With r2SCAN+U, we obtain for triclinic SnW3(PO4)6 (space group No. 1) a mean atoms-in-molecules (AIM) basin volume for Sn of 9.4 Å3, a mean atoms-in-molecules (AIM) basin volume for W of 10.1 Å3, a mean atoms-in-molecules (AIM) basin volume for P of 2.7 Å3 and a mean atoms-in-molecules (AIM) basin volume for O of 16.2 Å3.

With r²SCAN, we obtain for rhombohedral NiRh4Ga3 (space group No. 166) a mean atoms-in-molecules (AIM) basin volume for Ni of 10.5 Å3, a mean atoms-in-molecules (AIM) basin volume for Rh of 15.9 Å3 and a mean atoms-in-molecules (AIM) basin volume for Ga of 10.6 Å3.

With r²SCAN, we obtain for tetragonal LaPdGeP (space group No. 129) a mean atoms-in-molecules (AIM) basin volume for La of 21.9 Å3, a mean atoms-in-molecules (AIM) basin volume for Pd of 20.0 Å3, a mean atoms-in-molecules (AIM) basin volume for Ge of 16.6 Å3 and a mean atoms-in-molecules (AIM) basin volume for P of 27.4 Å3.

With r2SCAN+rVV10, we obtain for orthorhombic La3IrSb (space group No. 62) a mean atoms-in-molecules (AIM) basin volume for La of 25.1 Å3, a mean atoms-in-molecules (AIM) basin volume for Ir of 33.8 Å3 and a mean atoms-in-molecules (AIM) basin volume for Sb of 42.7 Å3.

Calculations on triclinic Ag2CoPdF6 (space group No. 2) with r2SCAN+U yield a mean atoms-in-molecules (AIM) basin volume for Ag of 18.4 Å3, a mean atoms-in-molecules (AIM) basin volume for Co of 8.9 Å3, a mean atoms-in-molecules (AIM) basin volume for Pd of 15.3 Å3 and a mean atoms-in-molecules (AIM) basin volume for F of 11.9 Å3.

With r²SCAN, we obtain for Sc3MgNi8 (space group R3m) a mean atoms-in-molecules (AIM) basin volume for Sc of 10.7 Å3, a mean atoms-in-molecules (AIM) basin volume for Mg of 5.7 Å3 and a mean atoms-in-molecules (AIM) basin volume for Ni of 15.1 Å3.

Calculations on SrLaAg2 (space group Fm-3m) with r²SCAN yield a mean atoms-in-molecules (AIM) basin volume for Sr of 20.0 Å3, a mean atoms-in-molecules (AIM) basin volume for La of 26.3 Å3 and a mean atoms-in-molecules (AIM) basin volume for Ag of 33.3 Å3.

Calculations on MgGe(PO4)2 (space group C2/m) with r²SCAN yield a mean atoms-in-molecules (AIM) basin volume for Mg of 5.0 Å3, a mean atoms-in-molecules (AIM) basin volume for Ge of 5.9 Å3, a mean atoms-in-molecules (AIM) basin volume for P of 2.8 Å3 and a mean atoms-in-molecules (AIM) basin volume for O of 13.6 Å3.

With r²SCAN, we obtain for orthorhombic LuCoGe2 (space group No. 63) a mean atoms-in-molecules (AIM) basin volume for Lu of 15.0 Å3, a mean atoms-in-molecules (AIM) basin volume for Co of 14.1 Å3 and a mean atoms-in-molecules (AIM) basin volume for Ge of 19.2 Å3.

Calculations on LiTlCdO3 (space group P21/m) with r²SCAN yield a mean atoms-in-molecules (AIM) basin volume for Li of 3.4 Å3, a mean atoms-in-molecules (AIM) basin volume for Tl of 15.7 Å3, a mean atoms-in-molecules (AIM) basin volume for Cd of 13.9 Å3 and a mean atoms-in-molecules (AIM) basin volume for O of 13.8 Å3.

With r²SCAN, we obtain for orthorhombic La2Pt9Al16 (space group No. 71) a mean atoms-in-molecules (AIM) basin volume for La of 21.4 Å3, a mean atoms-in-molecules (AIM) basin volume for Pt of 33.7 Å3 and a mean atoms-in-molecules (AIM) basin volume for Al of 7.0 Å3.

With r²SCAN, we obtain for trigonal Tl4V2O7 (space group No. 164) a mean atoms-in-molecules (AIM) basin volume for Tl of 28.2 Å3, a mean atoms-in-molecules (AIM) basin volume for V of 7.7 Å3 and a mean atoms-in-molecules (AIM) basin volume for O of 15.7 Å3.

With r2SCAN+rVV10, we obtain for monoclinic C12H12N2O2 (space group No. 14) a mean atoms-in-molecules (AIM) basin volume for C of 9.3 Å3, a mean atoms-in-molecules (AIM) basin volume for H of 5.2 Å3, a mean atoms-in-molecules (AIM) basin volume for O of 16.2 Å3 and a mean atoms-in-molecules (AIM) basin volume for N of 15.0 Å3.

Calculations on tetragonal Mg5NiAu4 (space group No. 123) with r²SCAN yield a mean atoms-in-molecules (AIM) basin volume for Mg of 5.6 Å3, a mean atoms-in-molecules (AIM) basin volume for Ni of 23.5 Å3 and a mean atoms-in-molecules (AIM) basin volume for Au of 29.0 Å3.

With r²SCAN, we obtain for tetragonal Ta4MnFe3 (space group No. 123) a mean atoms-in-molecules (AIM) basin volume for Ta of 14.6 Å3, a mean atoms-in-molecules (AIM) basin volume for Mn of 13.8 Å3 and a mean atoms-in-molecules (AIM) basin volume for Fe of 14.0 Å3.

Calculations on Sr3Ca2Mg (space group Cmmm) with r²SCAN yield a mean atoms-in-molecules (AIM) basin volume for Sr of 30.8 Å3, a mean atoms-in-molecules (AIM) basin volume for Ca of 56.7 Å3 and a mean atoms-in-molecules (AIM) basin volume for Mg of 66.5 Å3.